Mg3GaSn2 (C2/c)
functional: r2SCAN
colour CIELAB (L*): 90
colour CIELAB (a*): 0.00
colour CIELAB (b*): -2
colour CIELAB (C*): 2

LaY3Ni8 (R3m)
functional: r2SCAN
shear modulus: 46.2 GPa
Young's modulus: 123 GPa
Poisson ratio: 0.33
density: 7.89 g/cm³
hydrostatic bulk modulus: 124 GPa
universal anisotropy index: 0.21

La$_2$MgCBi (P4/mmm, #123)
functional: r2SCAN+rVV10
states at the Fermi level per eV per atom of its element (La 5d): 0.56
states at the Fermi level per eV per atom of its element (La 4f): 0.096
states at the Fermi level per eV per atom of its element (C 2p): 0.18
states at the Fermi level per eV per atom of its element (Bi 6s): 0.013
states at the Fermi level per eV per atom of its element (Bi 6p): 0.071

Al$_2$Cr (Cmcm, #63)
functional: r2SCAN
field gradient Vzz (Cr): -1.12 ×10²¹ V/m²
field gradient's asymmetry (Cr): 0.42
quadrupole coupling size (Cr): 4.05 MHz
highest NQR line (Cr): 2.08 MHz

FeTe2 (Pa-3)
functional: r2SCAN
plasma frequency: 1.70 eV
rms Fermi velocity: 2.40 ×10⁵ m/s
resistivity times mean free path: 46.0 ×10⁻¹⁶ Ω m²

YbCsS$_2$ (P6$_3$/mmc, #194)
functional: HSE06
sizes of the largest moments within atomic spheres (Yb): 0.97 μB

Co$_8$Mn (I4/mmm, #139)
functional: r2SCAN
electrons per atom (filled shells, Mn 3d): 5.8
band centre from the Fermi level (filled shells, Mn 3d): -2.38 eV
electrons per atom (filled shells, Co 3d): 7.8
band centre from the Fermi level (filled shells, Co 3d): -2.80 eV

Au3In4 (C2/m)
functional: r2SCAN
volume: 22.9 Å³ per atom